Crystal; System; Theory; Remark; Intensity-weighted band center in the harmonic approximation [1/cm]; Harmonic vibrational frequency upon H-to-D isotopic substitution [1/cm]
β-Si3N4(0001) with 6.0 NH2 and 6.0 NH per nm²; "band of the skeletal bend at C bonded to three C and Hf (mixed with the C-C stretch of CH3 bonded to C; skeletal bend at CH bonded to two C and Hf; the higher in wavenumber of 2 such; 4 modes per cell) at the reacting site after the step N-H* + Hf(MeCp)2Me(OMe) → N-Hf(MeCp)2(OMe)* + CH4, 1.5 nm² cell"; r2SCAN+rVV10; "such values missed their lab check in r2SCAN+rVV10; the product may have lower forms; less sure, as it couples to atoms that were held"; 635; 558